lithium ditungstate (P-1), O monovacancy, atomic position 2i: 0.08, 0.71, 0.87 / HSE06 hybrid DFT / (+2/+1) thermodynamic transition level above the valence band edge: 3.21 eV / (+2/+1) thermodynamic transition level below the conduction band edge: 1.90 eV / (+1/0) thermodynamic transition level above the valence band edge: 4.48 eV / donor ionization energy (+1/0): 0.63 eV
Ruddlesden-Popper Sr2SnO4 (I4/mmm), O vacancy, site 4e at 0 0 0.16 / DD-RSH-CAM (remark: further charges may be stable) / (+2/0) thermodynamic transition level above the valence band edge: 3.97 eV / (+2/0) thermodynamic transition level below the conduction band edge: 2.07 eV
monoclinic gallia, C replacing O, atomic position 4i: 0.5, 0, 0.76 / DD-RSH-CAM (remark: further charges may be stable) / acceptor ionization energy (0/-1): 4.76 eV / (0/-1) thermodynamic transition level below the conduction band edge: 0.97 eV
4H-SiC (P63mc), Cr on Si's site, site 2b at 1/3 2/3 0.25 / r2SCAN with HSE06 band edges / (+2/+1) thermodynamic transition level above the valence band edge: 0.10 eV / (+2/+1) thermodynamic transition level below the conduction band edge: 3.05 eV / (+1/0) thermodynamic transition level above the valence band edge: 0.51 eV / donor ionization energy (+1/0): 2.64 eV / acceptor ionization energy (0/-1): 2.68 eV / (0/-1) thermodynamic transition level below the conduction band edge: 0.46 eV [measured: SiC (4H, P63mc): defect level below the conduction band = 0.74 eV (for Cr, donor, deeper level), defect level below the conduction band = 0.74 eV (for Cr, donor), defect level below the conduction band = 0.74 eV (for Cr, acceptor, Cr3 centre, DLTS and radiotracer), defect level below the conduction band = 0.74 eV (for Cr, acceptor)]